Calculated properties

formula; symmetry; case; method; remark; result
clean TiN(100); -; "reaction C2H5O* + H2 → EtOH + H* at a full inhibitor layer of ethanol (bound by EtOH → C2H5O* + ½ H2; 6.7 per nm²), 1.78 nm² cell"; rev-vdW-DF2//r2SCAN+rVV10; r2SCAN+rVV10 missed its lab check on layers' densities and losses; "activation barrier from the adsorbed state 0.43 eV; ETS relative to the separated reactants 0.47 eV; ΔE, separated reactants → adsorbed products 0.42 eV; reaction energy between isolated reactants and isolated products 1.97 eV; E_des of the gaseous product 1.55 eV"
the gas-phase abstraction InF3 + CH3 → InF2 + CH3F; -; -; transition-state theory with Eckart tunneling on ωB97M-V//ωB97X-D3(BJ); -; "common logarithm of the high-pressure limiting rate coefficient in cm³ molecule⁻¹ s⁻¹ at 100 °C -21.0; common logarithm of the high-pressure limiting rate coefficient in cm³ molecule⁻¹ s⁻¹ at 200 °C -19.1; common logarithm of the high-pressure limiting rate coefficient in cm³ molecule⁻¹ s⁻¹ at 300 °C -17.8; common logarithm of the high-pressure limiting rate coefficient in cm³ molecule⁻¹ s⁻¹ at 400 °C -16.8"
clean (111) surface of rhodium; -; "surface Rh atom (bonded to 9 Rh, and to N of the adsorbate; 0.1 Å above the adsorbate-free surface's top heavy atom; one of 3 alike) beside adsorbed atomic N, coverage 1.01 per nm²"; r2SCAN+rVV10; -; "shortest Rh–Rh bond length 2.63 angstrom; upper end of the Rh–Rh bond-length range 2.80 angstrom; length of the Rh-N bond to the adsorbed species 1.88 angstrom"
Al3Y; P63/mmc; Al on Y's site; PBEsol + dilute-defect thermodynamics; not checked against measurements; "Arrhenius formation energy at 300 °C at exact stoichiometry 1.60 eV; apparent defect formation energy at 300 °C, 0.2 at.% excess Al 0.00 eV; apparent defect formation energy at 300 °C, 0.2 at.% excess Y 4.10 eV"
freestanding (111)-oriented film of cubic ZrO2 (P-43m, 5 cation layers thick); -; at -6% biaxial strain, bare, held to its symmetry; LDA on r2SCAN+rVV10 geometries; "not checked against measurements; includes the effect of the field from its faces' net charge; keeps its phase only while its symmetry is held"; "(E_slab − N·E_bulk)/(2A), with E_bulk at the same strain as the slab 0.829 J m⁻²; energy with respect to strain-free monoclinic bulk (P21/c) 415.1 meV per cation"
β-Si3N4(0001) (NH2: 6.0 nm⁻², NH: 6.0 nm⁻²); -; "etch step (*N)SiF3 + H2(g) → *NH + SiHF3(g) (H2 breaking the last Si-N back bond; once the site has reacted with 2 HF; the site also has a dative bond), 1.50 nm² cell"; transition-state theory on rev-vdW-DF2//r2SCAN+rVV10; "r2SCAN+rVV10 missed its lab check on barriers; the reference surface relaxed to a lower form"; "log₁₀[r(1 Torr, 25 °C)/s⁻¹] for reaction from the gas phase (r per free site) -28.1; log₁₀[r(1 Torr, 250 °C)/s⁻¹] for reaction from the gas phase (r per free site) -14.6; log₁₀[r(1 Torr, 600 °C)/s⁻¹] for reaction from the gas phase (r per free site) -7.4"
gas-phase reaction RuO4 + B(OH)(OSiH3)2 → RuO3(OB(OSiH3)2)(OH); -; "second reactant: a molecular model of boron's hydroxyl; surface modeled: silica"; transition-state theory with Eckart tunneling on r2SCAN-D4//ωB97X-D3(BJ); not checked against measurements; "common logarithm of the high-pressure limiting rate coefficient in cm³ molecule⁻¹ s⁻¹ at 100 °C -28.8; common logarithm of the high-pressure limiting rate coefficient in cm³ molecule⁻¹ s⁻¹ at 200 °C -25.8; common logarithm of the high-pressure limiting rate coefficient in cm³ molecule⁻¹ s⁻¹ at 300 °C -23.9; common logarithm of the high-pressure limiting rate coefficient in cm³ molecule⁻¹ s⁻¹ at 400 °C -22.5"
monoclinic HfO2; #14; Mo interstitial, charge +3, spin 1/2, about C1 symmetry, nucleus: O with 1 Mo at 2.04 Å and 4 Hf at 2.13 to 2.50 Å, 2.04 Å from the atom with the most spin; DD-PBE0 on HSE06 geometries; -; "a_iso(¹⁷O) -4.62 MHz; uniaxial hyperfine constant b of the oxygen-17 nucleus (A∥ = a + 2b) -6.05 MHz; ¹⁷O quadrupole coupling constant -2.90 MHz; Voronoi atomic spin population ρ 0.042 electrons"
amorphous In-Ga oxide (In:Ga = 1:1); -; "O vacancy holding one H (charge 0; as H on metal; the missing O was bonded to 2 In and 1 Ga; nearest metals Ga at 1.8 Å, In at 2.3 Å, In at 2.6 Å, In at 3.7 Å and In at 3.7 Å)"; LAK on r2SCAN geometries; "not checked against measurements; a learned potential made the glass; it may ionize in a larger cell; this form is never the stable one in HSE06"; "RMS field spread σB of the whole In, Ga and H EPR hyperfine pattern about its center of gravity 794.4 mT; standard deviation of the full EPR spectrum due to In, Ga and H hyperfine splittings excluding the largest-contributing nucleus 20.3 mT; spin participation ratio (as a fraction of a cell of about 180 atoms) 0.026"
gas-phase reaction Si(NMe2)3(OEt) → Si(NMe2)3(OH) + C2H4; -; -; CCSD(T)//PBE0-D3(BJ); not checked against measurements; reaction enthalpy ΔHr at T = 298 K 55.3 kJ/mol
Si; -; C interstitial, charge -1, spin 1/2, about Cs symmetry, nucleus: Si with 1 C at 1.80 Å and 3 Si at 2.33 to 2.44 Å, 3.02 Å from the atom with the most spin; PBEsol on HSE06 geometries; the isotropic part lacks core polarization; "isotropic ²⁹Si hyperfine parameter A_iso -63.5 MHz; axial spin-dipolar term b of the ²⁹Si A-tensor (A∥ = a_iso + 2b) -0.90 MHz"
Ge(110) surface with its remaining dangling bonds terminated by H; -; reaction AsH3(g) → AsH2* + H* (dissociative adsorption) at two bonded surface atoms (bare Ge and bare Ge), 1.36 nm² cell; r2SCAN+rVV10; -; "bond distance of the new As-Ge bond in the product state 2.45 angstrom; bond distance of the new H-Ge bond in the product state 1.54 angstrom"
Ni2Si; Pnma; Ti on Si's site; r2SCAN meta-GGA; not checked against measurements; "E_f − E_f,min for Ti sites, Ni-rich limit bounded by zero native defect formation energy 0.00 eV; E_f − E_f,min for Ti sites, Si-rich limit bounded by zero native defect formation energy 1.94 eV; formation energy relative to the most stable Ti site, at the midpoint of the chemical potential range 0.26 eV"
amorphous Mo80N20; -; melt-quenched; GGA-PBEsol; a learned potential made the glass; "smallest distance between two nitrogen atoms 2.54 angstrom; shortest N–Mo nearest-neighbor distance 1.93 angstrom; smallest distance between two molybdenum atoms 2.38 angstrom"
electron-induced fragmentation of a free In(O2CH)2 molecule into In(O2CH) + O2CH⁺ + 2e⁻ with the ion in a rearranged structure; -; -; ωB97M-V//ωB97X-D3(BJ); not checked against measurements; thermochemical threshold at 0 K 9.67 eV
reaction C2H4* → 2 CH2* on Sc/Si-terminated ScSi(010) (axes c < a < b); -; -; r2SCAN+rVV10//rev-vdW-DF2; "the same calculation in rev-vdW-DF2 missed its lab check; the program warned about an electronic state"; "forward barrier Ea,fwd, referenced to the adsorbed reactant 2.06 eV; TS energy vs. gas-phase reactant 1.04 eV"
gas-phase reaction BiMe2(NiPr2) → BiMe2 + NiPr2; -; -; a collision-limit estimate on r2SCAN-D4//PBE0-D3(BJ); not checked against measurements; "upper-limit estimate of log10(k∞ / s⁻¹) at T = 200 °C 3.3; upper-limit estimate of log10(k∞ / s⁻¹) at T = 300 °C 6.1; upper-limit estimate of log10(k∞ / s⁻¹) at T = 400 °C 8.1"
ordered Sc0.125Al0.875N; #8; substitutional Cl impurity at the N site, an ordered alloy, on the 2a site with 4 Al neighbours at a mean 1.94 Å; r2SCAN meta-GGA; -; "shortest Cl–Al separation, defect charge +2 2.32 angstrom; Cl off-site displacement, q = +2 0.07 angstrom; shortest Cl–Al separation, defect charge +1 2.33 angstrom; Cl off-site displacement, q = +1 0.06 angstrom; shortest Cl–Al separation, defect charge 0 2.20 angstrom; Cl off-site displacement, q = 0 0.72 angstrom"
CuAu-I ordered In0.5Ga0.5As; -; H interstitial, In and Ga in alternate (001) planes (the real alloy is mostly random), charge +1, atom: As with 1 H at 1.54 Å, 1 Ga at 2.48 Å and 2 In at 2.64 Å, 1.5 Å from the defect; PBEsol ΔSCF on r2SCAN geometries; "such values missed their lab check; one k-point can split like atoms by about 0.3 eV"; As 3d core-level binding energy shift from the defect-free crystal 0.68 eV
the gas-phase reaction Ni(dmap)2 + NH3 → Ni(NH2)(dmap) + Hdmap; -; dmap: 1-dimethylamino-2-propoxo; CCSD(T)//PBE0-D3(BJ); "not checked against measurements; a ground state's spin is unsure"; reaction enthalpy ΔHr at T = 298 K 149.3 kJ/mol
amorphous Ga-Zn mixed oxide with a molar Ga-to-Zn ratio of 1:1; -; "O atom (bonded to 2 Ga and 1 Zn; 2.96 Å from the defect) (the lower in shift of 2 such) at an O vacancy holding one H (charge +1; as H on metal; the missing O was bonded to 1 Ga and 3 Zn; nearest metals Zn at 1.7 Å, Zn at 1.8 Å, Zn at 2.6 Å, Ga at 3.2 Å and Ga at 3.2 Å)"; r2SCAN meta-GGA; "not checked against measurements; a learned potential made the glass; includes a lasting rearrangement of the glass; without the cell's charged background, about 0.2 eV higher per unit of positive charge; with the core hole its sign may differ"; "ΔEB(O 1s, initial state) with respect to the pristine-film O average 0.12 eV; O 1s binding energy shift in the initial-state approximation, relative to the same atom without the defect 0.39 eV"
the aqueous cleavage of the Zn-O bond of Zn(OH)(H2O)2-OZn(OH)(H2O)2 (a cluster model of an oxide of In, Ga, Zn or Sn, such as IGZO or ITO) by HCl; -; 3 further explicit waters, etchant at 1 mol/L, its parts already together, an alternative to the lowest path found, a path on which the metal first binds the new group; ωB97M-V/C-PCM//B3LYP-D4; "this method missed its lab check; rough, as a constrained structure stands in for a saddle; the metal has fewer neighbors than in many solids, so may react far more easily than its film; the metal may hold too few waters; ωB97M-V's barriers on metals are below measured ones; forms with a further bridge, which can be much lower, were left out"; Gibbs free energy of activation ΔG‡ at 25 °C for the greatest climb from the reactants or any previously reached minimum 62.5 kJ/mol
tetragonal PbTiO3; -; substitutional Sn impurity at the Ti site; r2SCAN meta-GGA; -; "shortest Sn–O separation, defect charge 0 1.97 angstrom; Sn off-site displacement, q = 0 0.05 angstrom"
gas-phase DEA process e⁻ + Rh(OH) → Rh + OH⁻; -; -; B2GP-PLYP-D3(BJ)//ωB97X-D3(BJ); "not checked against measurements; a ground state's spin is unsure; an atom's spin-orbit lowering may be too small"; thermochemical threshold at 0 K 1.22 eV
wet-etch step in which aqueous F⁻ breaks the Ge-Si bond of the SiGe cluster model GeH(SiH3)2-SiH3; -; 3 further explicit waters, etchant at 1 mol/L, direct path with no adduct; ωB97M-V/SMD//B3LYP-D4; "this method missed its lab check; ωB97M-V's barriers for Ge and SiGe are far above those from measured etch rates"; "gas-phase electronic contribution to ΔG‡ at 25 °C 55.8 kJ/mol; ΔΔG‡_solv (continuum model, 25 °C) 71.4 kJ/mol; zero-point energy contribution to the Gibbs free energy of activation at 25 °C -8.6 kJ/mol; thermal enthalpy term in the activation free energy at 25 °C 0.5 kJ/mol; −TΔS contribution to ΔG‡ at 25 °C 54.2 kJ/mol"
vacancy-compensated La-doped Pca2₁ Hf0.5Zr0.5O2, La on 18.8% of cation sites and vacancies on 4.69% of O sites; -; stress-free, one quasi-random Hf13Zr13La6O61 cell, single domain, axis 1 the long one and 3 along the polarization as counted from fluorite; r2SCAN+rVV10; "the polar phase is strongly distorted; functionals disagree widely"; "e33 (clamped-ion) 0.38 C m⁻²; internal-strain contribution to the piezoelectric constant e33 -0.44 C m⁻²"
acetic acid adsorbed on bare bixbyite In2O3(111); -; coverage 0.56 per nm², reacted: split into C2H3O2 (on In) and H (on O), 1 O-H bond opened; RPBE-D3//r2SCAN+rVV10; other products may be lower; E_ads for reactive adsorption from the gas phase (negative if exothermic) -2.00 eV
bare W(110) versus amorphous Si3N4 with 4.3 NH2 and 4.3 NH per nm²; -; "initial uptake of HfCl4 after the inhibitor CF3COOH (100 Pa; a layer with a one-molecule gap in each cell wherever it stays), precursor at 10 Pa"; transition-state theory on rev-vdW-DF2//r2SCAN+rVV10 (no better than guessing on published processes); "this method missed its lab check on sticking probabilities; first steps on ideal surfaces, not a film's selectivity; one patch of a glass that a learned potential made; the limits are for a further step that takes 1 s or no time; the slab has a lower form; this approach missed its lab check on selectivity; uptake on Si3N4 may be too high; uptake on W(110) is rough"; "lower estimate of log10 of the relative uptake rate, W(110) vs. Si3N4, at T = 250 °C 4.4; lower estimate of log10 of the relative uptake rate, W(110) vs. Si3N4, at T = 350 °C 1.7; orders of magnitude by which uptake on W(110) is faster than on Si3N4 at 250 °C, upper limit 6.1; orders of magnitude by which uptake on W(110) is faster than on Si3N4 at 350 °C, upper limit 5.9"
tetragonal P42/nmc phase of ZrO2 in which germanium replaces 12.5% of the cations and fills consecutive cation planes normal to the polar phase's a axis one at a time; -; stress-free, Zr28Ge4O64 cell; r2SCAN+rVV10; the tetragonal cell is distorted, and is tetragonal only on average; "density 6.025 g/cm³; effective frequency of the polar lattice vibrations 247 1/cm"
gas-phase reaction SiH(NMe2)3 → SiH(NMe2)2 + NMe2; -; -; r2SCAN-D4//PBE0-D3(BJ); not checked against measurements; ΔH_diss(298 K) of the bond 365.3 kJ/mol
one added water molecule (whole or as two hydroxyls) in amorphous In-Ga oxide (In:Ga = 1:2); -; mean over sites beside voids, Fermi level at the conduction band minimum, against water vapour; HSE06 (relaxed in HSE06); "a learned potential made the glass; not checked against measurements, and a related check on crystals missed; without dispersion"; "formation energy (charge 0, as two hydroxyls) -0.78 eV; formation energy (charge 0, as a whole molecule) 0.04 eV"
gaseous GaMe(OH2)⁻; -; doublet, in loosely held pieces, anion of: aqua(methyl)gallium; ωB97X-D3(BJ); "more diffuse functions might bind the anion more; the ion is at best metastable"; "zero-point vibrational energy (ZPVE) 1.544 eV; lowest harmonic vibrational wavenumber 32 1/cm; largest harmonic wavenumber 3793 1/cm"